Computed values

compound; symmetry; case; theory; remark; substitution energy E_sub [eV]
BaAuGe; P213; Al substituting for Ge, 1 in 8; r²SCAN+SOC; doubtful: it includes the strain energy of another functional's geometry; 0.1
monoclinic La3Co2Sn7; #10; point defect Ni(Co), sublattice concentration 1/4; r²SCAN; -; -0.7
orthorhombic iron dinitride (FeN2); #58; point defect Zn(Fe), sublattice concentration 1/8; r²SCAN; -; 0.7
monoclinic La6Sb5Se; #12; point defect K(La) (site 1 of 2), sublattice concentration 1/18; PET-MAD-S 1.6 (machine-learned potential); -; 2.2
Pb2ZrTiO6; Cm; N substituting for O (next to 2 Zr), 1 in 18; optPBE-vdW; doubtful: it includes the strain energy of another functional's geometry; 5.3
monoclinic Hf2SnGeO8; #6; point defect Ta(Sn), sublattice concentration 1/4; HSE06; -; -2.8
rhombohedral magnesium orthovanadate (Mg3V2O8); #166; point defect Ti(V), sublattice concentration 1/4; PBEsol; -; 0.9
trigonal Ba3ScNb2O9; #164; point defect Ca(Ba) (site 2 of 2), sublattice concentration 1/6; PBEsol; -; 0.7
trigonal NbCrP; #157; point defect As(P) (next to 6 Cr and 3 Nb), sublattice concentration 1/9; PBEsol; -; 1.2
rhombohedral InAlSb2; #160; point defect Zn(Al) (site 2 of 2), sublattice concentration 1/8; r²SCAN+rVV10; -; 0.6
Hf4SbAs2P; P-6m2; In substituting for Sb, 1 in 4; r²SCAN; doubtful; 1.5
Li2AgTlCl6; R3; Al substituting for Tl, 1 in 4; PBEsol; -; -3.3
monoclinic Sr3Mg2In9; #12; point defect Si(In) (8-fold site), sublattice concentration 1/18; rev-vdW-DF2; doubtful: it includes the strain energy of another functional's geometry; 0.9
orthorhombic TaPd2; #71; point defect Cr(Pd), sublattice concentration 1/18; r²SCAN; doubtful; 1.4
hexagonal BaPd3Ga2; #191; point defect Zn(Pd), sublattice concentration 1/18; WC; doubtful: it includes the strain energy of another functional's geometry; 1.4
rutile germania; -; vanadium on the Ge site, sublattice concentration 1/8; PBEsol; -; -1.9